## amorphous InGaZnO<sub>4</sub> with a low mass density of 5.53 g cm⁻³, O atom (neighbours Ga at 1.90 Å (which has 4 O), Zn at 1.95 Å (5 O), In at 2.07 Å (4 O); 2.65 Å from the defect) at an O vacancy holding one H (charge +1; as H on metal; the missing O was bonded to 4 In; nearest metals In at 2.2 Å, In at 2.3 Å, In at 2.5 Å, In at 2.5 Å and Ga at 3.5 Å)
LAK on r2SCAN geometries results
remark: such values missed their lab check; a learned potential made the glass
oxygen-17 quadrupolar coupling C_Q: 4.05 MHz
EFG tensor asymmetry: 0.44